First-principles data

With r2SCAN-D4//ωB97X-D3(BJ), we obtain for gaseous GaH2Cl (name: chlorodihydridogallium) (remark: this method's mean absolute error is over its lab check's limit) a vertical ionization energy of 10.63 eV.
With r2SCAN, we obtain for O at an interstitial site in amorphous In-Ga-Zn oxide (In:Ga:Zn = 3:1:1 at. ratio) (q = -1, O bound to Zn (1.94 Å), In (2.14 Å) and In (2.18 Å)) (remark: a learned potential made the glass; a lower form of another sort isn't counted) a Bader charge of that O of -0.96 e.
Calculations on LaPd2Ga2 in P4/nmm (r2SCAN structure) with PBEsol (remark: a lower, magnetic state may exist) yield a product ρλ of resistivity and mean free path (constant mean free path, along a) of 9.90 ×10⁻¹⁶ Ω m², a product ρλ of resistivity and mean free path (constant mean free path, along c) of 31.4 ×10⁻¹⁶ Ω m² and a product ρλ of resistivity and mean free path (constant mean free path, from the conductivity's mean over directions) of 12.8 ×10⁻¹⁶ Ω m².
Calculations on monoclinic (P21/c) ZrO2 with Si on 6.25% of the cation sites (clamped to the polar phase's (001) plane at +3% biaxial strain, in its own lowest orientation, one quasi-random Zr30Si2O64 cell) with LDA (remark: not checked against measurements) yield a shortest edge of the pseudocubic cell of 5.069 Å, a middle edge of the pseudocubic cell of 5.154 Å and a longest edge of the pseudocubic cell of 5.394 Å.
With LC-ωPBE-D3(BJ)/SMD//B3LYP-D4, we obtain for Ge–H bond rupture in aqueous medium with F⁻ as the etching species (SiGe represented by the cluster GeH(SiH₃)(OH)–H) (explicit solvation by 3 further H2O, 1 mol dm⁻³ etchant, by an associative mechanism) (remark: this method missed its lab check; rough, as its top isn't a saddle; ωB97M-V's barriers for Ge and SiGe are far above those from measured etch rates) a Gibbs energy barrier at 25 °C (largest rise from the reactants or any minimum reached first) of 158.9 kJ/mol and a log10 of the Eyring rate per bond in s⁻¹ (25 °C, 1 mol/L of etchant) of -15.1.
Calculations on a stack of α-In2Se3-type In2S3 (fourfold side down), α-In2Se3-type In2S3 (fourfold side down) and α-In2Se3-type In2S3 (fourfold side up) (bottom to top) in AbBcA BaAcB AcBbA stacking (sites lettered from the bottom, anions in capitals) with optB86b-vdW (remark: not checked against measurements; rough, as the gap is nearly or fully closed) yield an interlayer binding energy (per interface) of 19.93 meV/Å², an electrostatic potential step (vacuum above minus below) of -1033.3 mV and an out-of-plane 2D polarization (positive upward) of -9.149 pC/m.
Calculations on one added water molecule (whole or as two hydroxyls) in amorphous In-Zn oxide (In:Zn = 5:1) (Fermi level at the conduction band minimum, against water vapour) with r2SCAN (remark: a learned potential made the glass; not checked against measurements, and a related check on crystals missed; without dispersion) yield a standard deviation over sites beside voids of the formation energy (charge 0, as two hydroxyls) of 0.31 eV and a standard deviation over sites beside voids of the formation energy (charge 0, as a whole molecule) of 0.41 eV.
Calculations on In_Ge substitutional impurity in free-standing monolayer GeSe with a puckered honeycomb lattice with dielectric-dependent range-separated hybrid r2SCAN (remark: such values missed their lab check) yield a transition level above valence band (+1/0) of 0.74 eV, a transition level below conduction band (+1/0) of 1.92 eV, a transition level relative to the vacuum level (+1/0) of -4.78 eV, a transition level above valence band (0/-1) of 1.23 eV, a transition level below conduction band (0/-1) of 1.43 eV and a transition level relative to the vacuum level (0/-1) of -4.29 eV.
Calculations on substitutional Al on the Zn site in InGaZnO₄ in P2/m (Ga and Zn ordered in rows, charge +1, Cs symmetry, atom: the defect's Al, with 5 O as neighbours) with r2SCAN yield a single-atom (Einstein) wavenumber (stiffest axis, with all other atoms held) of 519 cm-1, a single-atom (Einstein) wavenumber (middle axis, with all other atoms held) of 506 cm-1 and a single-atom (Einstein) wavenumber (softest axis, with all other atoms held) of 365 cm-1.
With vdW-DF2, we obtain for AlMe3 adsorbed on bare Ru(0001) (coverage 0.99 per nm², intact) (remark: the same calculation in r2SCAN+rVV10 missed its lab check; at best metastable, as a reacted form is lower in r2SCAN+rVV10) an adsorption energy (against half a free Al2Me6 molecule) of -0.68 eV.
With r2SCAN+rVV10, we obtain for HfCl4 adsorbed on a full inhibitor layer of pyridine (bound by pyridine → C5H4N* + H*; 3.8 per nm²) on clean (001) surface of C54-TiSi₂ (1.57 nm² of surface per supercell) (remark: the slab has a lower form) a shortest distance from the molecule's Hf to an inhibitor's C of 2.71 Å, a height of the precursor's Hf above the undisturbed layer's top heavy atom of 0.9 Å and a net Bader charge of the adsorbed molecule of -0.13 e.
With HSE06 on r2SCAN geometries, we obtain for an H atom (neighbours Ga at 1.66 Å (which has 4 O), In at 1.96 Å (5 O); nearest O at 2.58 and 2.58 Å) at an O vacancy holding one H (charge +1; as H on metal; the missing O was bonded to 3 In and 1 Ga; nearest metals Ga at 1.9 Å, In at 2.2 Å, In at 2.5 Å, In at 2.8 Å and In at 3.2 Å) in amorphous In-Ga oxide (In:Ga = 1:1) (remark: such values missed their lab check, which had only other elements; a learned potential made the glass) a quadrupole coupling C_Q of ²H of 0.063 MHz and a field-gradient asymmetry η of 0.46.